Simulation summary

| formula | symmetry | functional | wavenumber of the lowest-lying optical phonon at the Brillouin zone centre (negative if imaginary) [cm⁻¹] |
|---|---|---|---|
| AuMgCuZn | No. 216 | PET-OMat-S (machine-learned potential) | 122.2 |